compound & space group & functional & average interband ε₂ between 800 and 2500 nm \\
\hline
Ti-Nb-In compound Ti3NbIn2 & P4/mmm, tetragonal & r2SCAN & 36 \\
Sr2Cu3AuSb4 (strontium copper gold antimonide) & P-4m2, tetragonal & r2SCAN & 16 \\
Al2CuIr2MnTi2 & P-4m2, tetragonal & r2SCAN & 21 \\
W-Ru-Al compound WRuAl & Cmcm, orthorhombic & r2SCAN & 23 \\
Mg-Zr-Rh-Zn compound MgZr2Rh4Zn & R-3m, rhombohedral & r2SCAN & 50 \\
Ti-Pd-Al compound TiPd8Al2 & C2/m, monoclinic & r2SCAN & 44 \\
ZrF & R-3m & r2SCAN+rVV10 & 7.7 \\
BaMg2Ge2 & P4/nmm & r2SCAN & 8.4 \\